Calculated properties

phosphosilicate glass (PSG) with P:Si = 1:8 (Si32P4O74 model), reaction P-O + H2O → P-OH + H-O of one molecule with one P-O bond, at one 1.56 Å bond picked for a low transition state, with the attacked P bonded to 4 O, and the leaving O to 1 P and 1 Si at an angle of 153° to the bond, with the molecule beside it, before it reacts by r²SCAN+rVV10 (remark: the glass is a bond-switching model) => Bader charge on the attacked P atom 3.78 e, QTAIM charge of the leaving O atom -1.61 e, Bader charge on the O atom of the molecule -1.29 e, q_Bader(transferred H) 0.65 e
Si28B6P4O75 model of BPSG with three B and two P for every 14 Si, reaction P-O + H2O → P-OH + H-O of one molecule with one P-O bond, product of attack on P bonded to 4 O at one representative 1.56 Å bond, leaving O bonded to 1 P and 1 Si, 151° bond angle at that O by r²SCAN+rVV10 (remark: the glass is a bond-switching model) => Bader charge on the attacked P atom 3.76 e, QTAIM charge of the leaving O atom -1.52 e, Bader charge on the O atom of the molecule -1.43 e, q_Bader(transferred H) 0.70 e